compound	symmetry	case	functional	(+/0) defect level above the top of the valence band [eV]	(+/0) defect level below the bottom of the conduction band [eV]	(0/-) defect level above the top of the valence band [eV]	(0/-) defect level below the bottom of the conduction band [eV]
BaPt2S3	P41212	interstitial H atom	r2SCAN with HSE06 band edges	1.25	0.82	1.33	0.74
SrSnTeO6	P312	N dopant on an O site	r2SCAN with HSE06 band edges	1.22	3.38	3.03	1.56